Computed values

AlSb (space group F-43m, #216), keeping the GaSb lattice | revPBE+D3(BJ) (remark: doubtful) | effective mass of electrons: 0.17 m_e [measured: unstrained AlSb (zincblende, F-43m): electron mass = 0.39 m_e (X minimum)]
rocksalt InSe | LDA (VWN) | near-Fermi-level density of states (DOS, window half-width ≈ 0.2 eV): 0.487 states/eV per atom | mean Fermi velocity ⟨vF⟩: 8.739 10⁵ m/s
WReS2Se2 (space group P-6m2, #187), biaxially strained by +2.25% in the (0001) plane, cell otherwise fixed | rev-vdW-DF2 | near-Fermi-level density of states (DOS, window half-width ≈ 0.2 eV): 0.536 states/eV per atom | total energy per atom referenced to zero strain: 10.96 meV atom⁻¹ | half-trace of the in-plane stress tensor (compression negative): 3.832 GPa
Na3As (space group P6_3/mmc, #194), keeping the Na3Sb lattice | r²SCAN | min. optical phonon freq. at Γ (imag. as negative): 52.34 cm^-1
ordered W0.25Mo0.75Te2 (space group Pm, #6), pressurized to 8 GPa | optB88-vdW | near-Fermi-level density of states (DOS, window half-width ≈ 0.4 eV): 0.338 states/eV per atom
Ni3Cu4 (space group I4/mmm, #139), pressurized to 16 GPa | PBEsol | volume strain εV: -6.818 %
Sc2AlN3 (space group P-3m1, #164) | LDA | min. optical phonon freq. at Γ (imag. as negative): 190.8 cm^-1
ordered InP0.25As0.75 (space group R3m, #160), +3% biaxial strain parallel to (0001) | PBE+D3(BJ) | total energy per atom referenced to zero strain: 17.56 meV atom⁻¹ | half-trace of the in-plane stress tensor (compression negative): 3.102 GPa
ordered ZnS0.25Se0.25Te0.5 (space group Cm, #8) | HSE06@PBE | calculated Eg^dir: 1.276 eV
InGa2SbBi2 (space group P3m1, #156), +1.5% biaxial strain parallel to (0001) | PET-OMAD-S (machine-learned potential) | total energy per atom referenced to zero strain: 3.580 meV atom⁻¹ | half-trace of the in-plane stress tensor (compression negative): 1.154 GPa
ordered Mo0.5W0.5Co2 (space group P-6m2, #187) | PET-OMat-S (machine-learned potential) | B0: 212 GPa
FePtPdNi (space group Pmm2, #25), +3.6% biaxial strain parallel to (001) | MACE-MPA-0 (machine-learned potential) | total energy per atom referenced to zero strain: 23.88 meV atom⁻¹ | half-trace of the in-plane stress tensor (compression negative): 7.045 GPa
Al6PAs2Sb3 (space group P3m1, #156), biaxially strained by +2.25% in the (0001) plane, cell otherwise fixed | PET-OMat-S (machine-learned potential) (remark: without LO-TO splitting) | maximum zone-center phonon frequency (no LO-TO splitting): 407 cm^-1
VSn2S3Se3 (space group P3m1), -1% biaxial strain in the (0001) plane | PBE+D3(BJ) | calculated band-gap energy: 0.00 eV
PtHg2 (space group P4/mmm, #123) | MS2 | near-Fermi-level density of states (DOS, window half-width ≈ 0.2 eV): 0.323 states/eV per atom | mean Fermi velocity ⟨vF⟩: 9.456 10⁵ m/s
AuCu4In3 (space group P-6m2, #187) | PBEsol | density: 9.647 g/cm³ | mean NN distance: 2.612 angstrom | lattice constant a: 3.016 angstrom | c-axis lattice parameter: 17.39 angstrom | ⟨d⟩ from the Cu site to its 12 NNs: 2.789 angstrom
SnZnO2 (space group P-4m2, #115) | PBE | near-Fermi-level density of states (DOS, window half-width ≈ 0.2 eV): 0.049 states/eV per atom
wurtzite InN (space group P63mc), -1.5% biaxial strain in the (0001) plane | MACE-MPA-0 (machine-learned potential) | min. optical phonon freq. at Γ (imag. as negative): 88.48 cm^-1
LiGaO2 (space group Pna2_1, #33), +0.5% biaxial strain parallel to (010) | PET-OMat-S (machine-learned potential) | total energy per atom referenced to zero strain: 0.293 meV atom⁻¹ | half-trace of the in-plane stress tensor (compression negative): 0.815 GPa
B20 CoSi (space group P2_13, #198), [001] axis strained by +2%, remaining dimensions unchanged | PBEsol | total energy per atom referenced to zero strain: 4.822 meV atom⁻¹ | uniaxial stress (+ tensile, − compressive): 7.339 GPa
ZrAl (space group Pm-3m, #221), keeping the ZrRh lattice | revTPSS | near-Fermi-level density of states (DOS, window half-width ≈ 0.2 eV): 1.018 states/eV per atom | mean Fermi velocity ⟨vF⟩: 3.575 10⁵ m/s
Ni8SiGe7 (space group Pm), +1.6% biaxial strain in the (001) plane | LDA (remark: doubtful: the average over energy may be far from the value at the Fermi level itself, and can even change the other way) | near-Fermi-level density of states (DOS, window half-width ≈ 0.4 eV): 0.300 states/eV per atom
chalcopyrite LiAlTe2 | PBE | hole effective mass (harmonic mean over directions): 0.417 m_e
zinc-blende AlAs (space group F-43m), -0.75% uniaxial strain along [111] | MACE-MPA-0 (machine-learned potential) | total energy per atom referenced to zero strain: 0.505 meV atom⁻¹ | uniaxial stress (+ tensile, − compressive): -0.921 GPa